Computed values

Crystal  System  Theory  Remark  Result
amorphous phase of In-Ga-Zn-O with 1:1:2 cation stoichiometry  O atom (of a hydroxyl; neighbours Ga at 1.87 Å (which has 4 O), Zn at 1.93 Å (4 O); H at 1.012 Å; 1.01 Å from the defect) at interstitial H (charge +1; as a hydroxyl; nearest metals Zn at 2.3 Å, Ga at 2.4 Å, Ga at 2.7 Å, Zn at 2.9 Å and Zn at 3.1 Å), 1 eV smearing, energy calibration from the experimental ZnO peak position  r2SCAN with half a core hole  not checked against measurements; a learned potential made the glass; includes a lasting rearrangement of the glass  cross section at the 1st of 2 maxima in the O K-edge NEXAFS spectrum 1.04 Mb; O K-edge XAS intensity at the top of peak 2 of 2 (as a cross section) 1.33 Mb
low-density a-InGaZnO$_{4}$ model with ρ = 5.53 g·cm⁻³  O atom (neighbours Zn at 1.90 Å (which has 4 O), Ga at 1.95 Å (5 O), Zn at 1.98 Å (4 O), In at 2.32 Å (6 O)), quenched sample no. 1, free of defects, convolved with a 1 eV broadening function, energies calibrated on the observed peak of ZnO  r2SCAN with a full core hole  not checked against measurements; a learned potential made the glass  cross section at the 1st of 3 maxima in the O K-edge NEXAFS spectrum 1.26 Mb; O K-edge XAS intensity at the top of peak 2 of 3 (as a cross section) 0.84 Mb; O K-edge absorption cross section at the 3rd of 3 peaks 0.44 Mb
interstitial H2O (molecular or as 2 OH) in a-In-Ga-Zn-O with In:Ga:Zn = 1:2:1  at a site beside a void where it rests at charge 0 as two hydroxyls, with O bonded to Ga at 2.06 Å, In at 2.19 Å, In at 2.39 Å, and O bonded to Ga at 1.90 Å, Zn at 2.20 Å, Zn at 2.32 Å  HSE06  a learned potential made the glass; not checked against measurements, and a related check on crystals missed; one site in one model; includes a lasting rearrangement of the glass  total energy of the two-hydroxyl configuration minus that of the molecular configuration -0.92 eV
bare Mo(110) surface  reaction MoO2Cl2 → MoO2Cl* + Cl* at a full inhibitor layer of diethyl sulfide (bound by Et2S → C2H5S* + C2H5*; 2.6 per nm²), less one molecule per cell,, surface cell area 1.54 nm², p = 10 Pa  transition-state theory on r2SCAN+rVV10  not checked against measurements; an upper limit; the reference layer relaxed to a lower form; with estimated vibrations  lg(r$_{net}$ / s⁻¹) per site, competing pathways excluded, T = 250 °C 4.2; lg(r$_{net}$ / s⁻¹) per site, competing pathways excluded, T = 400 °C 4.2; lg(r$_{net}$ / s⁻¹) per site, competing pathways excluded, T = 550 °C 4.1